{"compound": "bare NiO(100)", "method": "HSE06//r²SCAN+rVV10", "remark": "no Hubbard U; a thin slab's edges, which may be those of its other face", "absolute VBM position (vacuum level = 0) [eV]": -5.59, "conduction-band minimum (CBM) referenced to vacuum [eV]": -2.00}
{"compound": "a free monolayer of MoSe2", "method": "r²SCAN+rVV10", "remark": "a thin slab's edges, which may be those of its other face", "absolute VBM position (vacuum level = 0) [eV]": -5.58, "conduction-band minimum (CBM) referenced to vacuum [eV]": -4.02}